Computed values

DD-PBE0 on HSE06 geometries run on sapphire (alumina), defect pair of Ga on the Al site and an Al monovacancy, charge state -1, total spin 1, approximate point group C1 finished: net unpaired spin on all aluminum atoms combined = -0.04 electrons, net unpaired spin on all gallium atoms combined = 0.00 electrons, net unpaired spin on all oxygen atoms combined = 2.04 electrons
PBEsol on HSE06 geometries run on w-aluminum nitride, defect pair of B on the Al site and Li on the Al site, defect charge -1, electron spin 1/2, point symmetry ~C1 finished: net unpaired spin on all aluminum atoms combined = 0.02 electrons, net unpaired spin on all boron atoms combined = -0.01 electrons, net unpaired spin on all lithium atoms combined = 0.02 electrons, net unpaired spin on all nitrogen atoms combined = 0.96 electrons